Computed values

Formula & Space group & Case & Theory & Remark & Result \\
\hline
SrCo2Ga9 & P6/mmm & - & r2SCAN & - & a 7.809 Å; length of lattice vector c 3.881 Å \\
YScN2 & I41/amd & (001) surface, 11.6 Å film & PBEsol & - & E_vac − E_VBM 3.3 eV \\
MnIr3Al2 & P-3m1 & (10-10) facet, 3.7 Å slab & HSE06 & doubtful & electron work function 4.6 eV \\
Rh5CuAl6 & Immm & (001) facet, 6.4 Å slab & vdW-DF3-opt1 & - & electron work function 5.0 eV \\